compound & symmetry & system & functional & remark & E$_f$ [eV] \\
\hline
MoO3 & Pnna & neutral O vacancy (next to 1 Mo), 32-atom cell, Mo-rich & r2SCAN & - & 1.03 \\
ZrNiCuAl & P$\bar{3}$m1 & neutral zirconium antisite on the copper site, 32-atom cell, from the pure elements & r2SCAN & - & 2.83 \\
ordered PbSe$_{0.25}$Te$_{0.75}$ & Pmmm & neutral lead vacancy defect (site 3 of 3), 32-atom cell, from the pure elements & MACE-MPA-0 (machine-learned potential) & - & 1.61 \\
ScInAl$_2$N$_4$ & P3m1 & neutral indium vacancy defect, 32-atom cell, from the pure elements & SevenNet-0 (machine-learned potential) & - & 4.96 \\
NiAgIn4 & P4/mmm & neutral Ni-on-Ag antisite, 24-atom cell, from the pure elements & LDA & doubtful: it includes the strain energy of another functional's geometry & 0.09 \\
Cr$_6$InSi & Pm$\bar{3}$ & neutral silicon vacancy defect, 32-atom cell, from the pure elements & SCAN & doubtful: it includes the strain energy of another functional's geometry & 3.91 \\
Zr$_2$O & P$\bar{3}$1m & neutral zirconium vacancy defect, 27-atom cell, Zr-rich & r2SCAN & - & 3.21 \\
In$_6$Al$_2$P$_7$Sb & R3m & neutral antimony antisite on the indium site (site 4 of 6), 48-atom cell, from the pure elements & r2SCAN & - & 1.51 \\
Tl$_2$Cu$_2$GeTe$_4$ & Fmm2 & neutral germanium antisite on the thallium site, 36-atom cell, from the pure elements & LDA & doubtful: it includes the strain energy of another functional's geometry & 1.18 \\
Ga$_5$Al$_3$As$_6$Sb$_2$ & Pm & neutral gallium vacancy defect (site 2 of 5), 32-atom cell, from the pure elements & HSE06 & doubtful: it includes the strain energy of another functional's geometry & 3.72 \\
Ta$_3$WS$_6$Se$_2$ & Imm2 & neutral selenium vacancy defect, 24-atom cell, from the pure elements & optPBE-vdW & doubtful: it includes the strain energy of another functional's geometry & 2.01 \\
Sc2AgSi2 & P4/mbm & neutral Sc-on-Ag antisite, 30-atom cell, from the pure elements & r2SCAN+SOC & doubtful: it includes the strain energy of another functional's geometry & -0.37 \\
CsGeO$_6$I & P312 & neutral interstitial fluorine atom, 27-atom cell, from the pure elements & LDA & doubtful: it includes the strain energy of another functional's geometry & 0.14 \\
Ca$_5$Mg & P$\bar{6}$m2 & neutral magnesium antisite on the calcium site (site 2 of 3), 24-atom cell, Mg-rich & r2SCAN+D3(BJ) & - & -0.05 \\
Pd$_3$Ni & P4/mmm & neutral palladium vacancy defect (next to 4 Ni and 8 Pd), 32-atom cell, Pd-rich & PET-OMat-S (machine-learned potential) & - & 1.41 \\
InAu$_2$Sb & Pm & neutral antimony vacancy defect, 32-atom cell, from the pure elements & PBEsol & - & 1.13 \\
La$_3$Y$_5$S$_8$ & R$\bar{3}$m & neutral lanthanum vacancy defect, 32-atom cell, from the pure elements & LDA & doubtful: it includes the strain energy of another functional's geometry & 2.35 \\
Pb$_4$SnSe$_4$Te & Cm & neutral lead vacancy defect (site 2 of 4), 30-atom cell, from the pure elements & SevenNet-l3i5 (machine-learned potential) & - & 1.07 \\
Ti$_2$MoAlC$_2$ & P6$_3$mc & neutral aluminum vacancy defect, 48-atom cell, from the pure elements & HSE06 & doubtful: it includes the strain energy of another functional's geometry & 3.39 \\
InAl$_3$P$_2$As$_2$ & P1 & neutral phosphorus antisite on the aluminum site (site 3 of 3), 32-atom cell, from the pure elements & SG4 & - & 2.63 \\
Mg$_{14}$InSn & P4/mmm & neutral magnesium vacancy defect (site 1 of 5), 32-atom cell, from the pure elements & WC & doubtful: it includes the strain energy of another functional's geometry & 0.79 \\
MgWPt$_2$ & P4/mmm & neutral magnesium vacancy defect, 32-atom cell, from the pure elements & PET-MAD-S 1.6 (machine-learned potential) & - & 1.70 \\
Sc2IrAg & Fm-3m & neutral Ag-on-Sc antisite, 32-atom cell, from the pure elements & PBEsol & doubtful & 1.43 \\
T2-Ta$_5$B$_2$Si & - & neutral boron interstitial, 32-atom cell, from the pure elements & SCAN+rVV10 & doubtful: it includes the strain energy of another functional's geometry & 1.82 \\